* B substituting for Si at the coincidence interface of C54 TiSi2(001) with Ta-terminated WC-type TaN(0001), one solute atom per 1.38 nm², matched at 7:19 surface cells, rotated by 4.2°, TaN strained by -1.2% and -1.8%, with a the shortest axis and c the longest: RPBE (remark: not checked against measurements; an idealized interface, with no sites tried inside the TaN) E_seg,min (from a substitutional site in bulk TiSi2, negative if bound) -1.21 eV
* amorphous SiOC (9 at.% C, no H, modeled as Si42C10O64), one NO molecule, static structure, most stable location in one simulation box, center-to-nearest-atom distance in undisturbed glass: 3.04 Å, shortest contact: N···O 2.99 Å: r²SCAN+rVV10 (remark: the glass is a bond-switching model; the search can miss sites where the gas takes an electron or reacts) Bader charge q_mol of the molecule -0.01 e, ratio of the molecule's spin magnetic moment to its gas-phase value 0.97, molecular bond length 1.165 Å, greatest distance moved by any atom of the glass 0.04 Å, glass strain energy 0.01 eV
* porous organosilicate glass (SiCOH) with two methyl groups to three Si (modelled as Si27C18O45H54), one H2O molecule, at one cell's lowest site, centred 2.37 Å from the nearest atom of the undisturbed glass, closest contact H to O 2.02 Å: r²SCAN on r²SCAN+rVV10 geometries (remark: not checked against measurements; the glass is a bond-switching model) binding energy of the dissolved species in the host (free gas as zero, negative if bound) -0.36 eV
* hydroxylated monoclinic ZrO2(-111), with 4.5 bridging OH per nm², carrying the product of Mo(CO)6 → Mo(CO)5* + CO, H2 adsorbed, 1.33 nm² periodic slab model: optB88-vdW//r²SCAN+rVV10 (remark: not checked against measurements) molecular ΔE_ads (negative for binding) -0.20 eV